DFT results

CuCdHgAs2O8 (P1, No. 1); r2SCAN; volume 13.9 Å³/atom
YLuTi2N2O4 (C2); r2SCAN; hole mass (harmonic mean over directions) 0.957 m_e; highest zone-centre vibration of the computed cell 882.3 cm⁻¹
Pb3Ge5 (Amm2), +0.75% biaxial strain in the (010) plane; HSE06; volume 29.7 Å³/atom
InAlN2 (R3m, No. 160); r2SCAN; lowest optical phonon at the zone centre (negative if imaginary) 64.48 cm⁻¹
Zr3S2Se4 (P3m1, No. 156), in the Ti3S2Se4 lattice; rVV10; density of states within about 0.2 eV of the Fermi level 0.180 states/eV per atom
Sn2GeSi2 (R-3m); PBEsol; elastic constant C33 125.9 GPa; elastic constant C44 29.08 GPa; Poisson's ratio (Hill average) 0.281; Vickers hardness (empirical estimate) 4.567 GPa; longitudinal speed of sound in a polycrystal 4.597 km/s; transverse speed of sound in a polycrystal 2.538 km/s
Sr5CaGa4As8 (C2); r2SCAN; hole mass (harmonic mean over directions) 0.264 m_e; highest zone-centre vibration of the computed cell 244.3 cm⁻¹; energy of mixing from Ca3Ga2As4 and Sr3Ga2As4 in the C2/c structure -7.409 meV/atom
W2IrPt (I4/mmm, No. 139); r2SCAN; resistivity at 300 K 16.4 μΩ cm
Pb3CdSnS5 (R3m); PET-OMat-S (machine-learned potential); volume 25.3 Å³/atom
V3CrRu4 (Im-3m, No. 229); PBEsol; volume 13.1 Å³/atom
Ag2O3 (Fdd2, No. 43); TM; computed band gap 0.60 eV
Mg2NF (R-3m, No. 166); DD-r²SCANH; computed smallest direct gap 2.994 eV
InAl3P2SbAs (Cm); AM05; volume 24.3 Å³/atom
CaMg3Se4 (Cm, No. 8), 1 GPa; HSEsol; computed band gap 2.66 eV
Cs3H2F (Immm), -0.75% biaxial strain in the (001) plane; r²SCAN+D3(BJ); energy relative to the unstrained cell 0.286 meV/atom; mean in-plane stress, positive in tension -0.208 GPa
SnBr2 (C2/m, No. 12), in the SnCl2 lattice; rVV10; lowest optical phonon at the zone centre (negative if imaginary) 38.26 cm⁻¹
In2AlN3 (I-4m2), +1.5% biaxial strain in the (001) plane; HSE06; computed smallest direct gap 1.533 eV
Li2TeI6 (P-31m, No. 162); rVV10; lowest optical phonon at the zone centre (negative if imaginary) 46.77 cm⁻¹
MgCdZn2S4 (P-42m, No. 111); LMBJ; computed band gap 3.61 eV
Ta4InGeN2 (P-6m2, No. 187); HISS; density of states within about 0.2 eV of the Fermi level 0.325 states/eV per atom
MgZnSe2 (P-4m2, No. 115), (001) biaxial strain, ε = +1.5%; LDA; energy relative to the unstrained cell 1.914 meV/atom; mean in-plane stress, positive in tension 0.898 GPa
BaPdCdGa (R3m), +2% uniaxial strain along [0001]; PBEsol (remark: without LO-TO splitting); highest zone-center phonon 178 cm-1
Rb2ZnGeSe4 (I-42m); PBEsol; lowest optical phonon at the zone centre (negative if imaginary) 53.17 cm⁻¹; mean electronic relative permittivity 5.717; long-wavelength refractive index (mean over directions) 2.391; birefringence (extraordinary less ordinary index) 0.334
CsBe4P3 (P4/mmm, No. 123), uniaxial [100] strain of -1%; GAM (remark: doubtful); static dielectric constant 14.4